Simulation summary

At the HSE06 ΔSCF on r2SCAN geometries level, an O atom (of a hydroxyl; neighbours Zn at 1.97 Å (which has 4 O), Zn at 2.05 Å (5 O); H at 0.965 Å; 0.96 Å from the defect) at interstitial H (charge -1; as a hydroxyl; nearest metals Zn at 2.3 Å, Zn at 2.5 Å, Ga at 2.6 Å, Zn at 2.6 Å and Ga at 2.7 Å) in amorphous form of InGaZnO₄ (remark: a learned potential made the glass; metals trap two of the electrons, and in HSE06 such forms are almost never as stable as charge +1; without the cell's charged background, about 0.2 eV higher per unit of positive charge) shows a ΔBE(O 1s) relative to the O mean in the defect-free film of 0.31 eV. According to r2SCAN meta-GGA, Y,Sc-codoped polar orthorhombic (Pca2_1) Hf₀.₅Zr₀.₅O₂ with Y on 3.12% and Sc on 3.12% of the cation sites and compensating vacancies on 1.56% of the O sites (zero external stress, random alloy modelled by one Hf₁₅Zr₁₅YScO₆₃ SQS) has an orientationally averaged static dielectric constant, clamped cell of 23.3, an εa at fixed strain (static, long axis) of 20.3, an ε22^S (static) of 24.8 and a static relative permittivity εr along the polar c-axis at constant strain of 24.9. According to transition-state theory on ωB97M(2)//PBE0-D3(BJ), the gas-phase reaction PH2(OH) → PH + H2O (remark: not checked against measurements; the products need a change of spin) has a log10 of the high-pressure-limit unimolecular rate constant k∞ in s⁻¹ at 200 °C of -16.9, a log10 of the high-pressure-limit unimolecular rate constant k∞ in s⁻¹ at 300 °C of -11.6 and a log10 of the high-pressure-limit unimolecular rate constant k∞ in s⁻¹ at 400 °C of -7.8. According to RPBE at r2SCAN's lattice, a carbon–hydrogen defect pair (C_O–Hᵢ) in alpha-quartz SiO₂ (charge state +1, C1 symmetry) has a d(C–H) at the defect of 1.096 Å.